Crystal & Case & Theory & Shortest Al-Ni distance from the solute [Å] & Shortest Al-Si distance from the solute [Å] & Bader charge of the Al solute [e] & Voronoi volume of the Al solute [Å³] \\
\hline
aluminum substituted for silicon at the (111) twin boundary in MnP-structured NiSi & most stable site, solute coverage of 1 atom per 1.14 nm² & r2SCAN & 2.38 & 2.64 & 1.96 & 13.3 \\